Computed values

a-SiO2 (4.1 OH/nm²), bis(2,4-dimethylpentadienyl)ruthenium adsorbed on a full inhibitor layer of bis(dimethylamino)dimethylsilane (bound by SiMe2(NMe2)2 + H* → SiC4H12N* + C2H7N; 2.1 per nm²), less one molecule per cell,, 1.45 nm² of surface per supercell by transition-state theory on ωB97M-V//r2SCAN+rVV10 (remark: not checked against measurements; one patch of a glass that a learned potential made; the reference layer relaxed to a lower form; the slab has a lower form; with estimated vibrations) → Arrhenius activation energy of molecular desorption at 250 °C 0.77 eV, log10 of the rate constant for non-dissociative desorption in s⁻¹ at 150 °C 9.8, log10 of the rate constant for non-dissociative desorption in s⁻¹ at 250 °C 11.5, log10 of the rate constant for non-dissociative desorption in s⁻¹ at 350 °C 12.7
a-Si3N4 surface bearing 4.3 NH2 groups and 4.3 NH groups per nm², tetrakis(dimethylamido)zirconium adsorbed, 1.16 nm² of surface per supercell by transition-state theory on r2SCAN+rVV10 (remark: not checked against measurements; one patch of a glass that a learned potential made; the slab has a lower form) → Arrhenius activation energy of molecular desorption at 250 °C 1.11 eV, log10(A_des / s⁻¹) for molecular desorption at 250 °C 20.9, log10 of the rate constant for non-dissociative desorption in s⁻¹ at 150 °C 7.6, log10 of the rate constant for non-dissociative desorption in s⁻¹ at 250 °C 10.1, log10 of the rate constant for non-dissociative desorption in s⁻¹ at 350 °C 11.8, log10 of the rate constant for non-dissociative desorption in s⁻¹ at 450 °C 13.1